Simulation summary

At the N12 level, ordered Cs<sub>0.5</sub>Rb<sub>1.5</sub>Se (space group P-4m2, #115) shows a max. Γ phonon freq. (computed cell) of 102.4 cm-1.